Calculated properties

crystal, space group, system, functional, remark, result, expt.
Ag3AlCu2, #156, "neutral Al-on-Cu antisite defect (site 2 of 2), 24-atom supercell", WC, -, density of states within about 0.4 eV of the Fermi energy 0.297 states/eV per atom, -
Re2SSe3, #2, "two-dimensional crystal, 1-layer-thick film", HISS, -, electron affinity 4.0 eV, -
CdHg3SeTe3, #38, "neutral interstitial Se, 32-atom supercell", HSEsol+SOC, -, theoretical widest band gap in the vicinity of the Fermi level 0.361 eV; theoretical E_LUMO − E_HOMO 0.361 eV, -
HfZrAsP, P-6m2, "neutral Hf-on-Zr antisite, 32-atom cell, from the pure elements", r²SCAN+SOC, doubtful: it includes the strain energy of another functional's geometry, energy of formation 0.3 eV, -
BiF6Mo, #148, -, r²SCAN, doubtful, lattice parameter along the a axis 5.387 angstrom, -
Ba2LaTaO6, R-3, "Mg substituting for Ta, 1 in 4", r²SCAN, -, net spin magnetic moment per cell 3 μB; maximum atom-resolved spin moment 0.426 μB, -
Nb3Te, Pm-3n, "Li substituting for Nb, 16.7% Li", vdW-DF3-opt1, -, density of states within about 0.4 eV of the Fermi energy 0.684 states/eV per atom, -
InMgY, #189, -, HISS, -, density of states within about 0.4 eV of the Fermi energy 0.183 states/eV per atom, -
KH2PO4, Fdd2, "Si substituting for P, 1 in 4", DD-RSH-CAM, doubtful, theoretical widest band gap in the vicinity of the Fermi level 6.289 eV, undoped KH2PO4 (I-42d): band gap = 7.0 eV (298 K)
Pt6ScY5, #12, "neutral vacancy on the Y sublattice (next to 8 Pt, 2 Sc and 4 Y), 24-atom supercell", r²SCAN+SOC, -, density of states within about 0.4 eV of the Fermi energy 0.559 states/eV per atom, -
InPd2Zn, #225, "neutral vacancy on the Zn sublattice, vs. pure elements, 32 atoms/cell", r²SCAN+SOC, -, energy of formation 1.3 eV, -
GaO5SrTa(110) slab, #15, slab thickness = 10.4 Å, WC, -, ionization potential (IP) 5.6 eV, -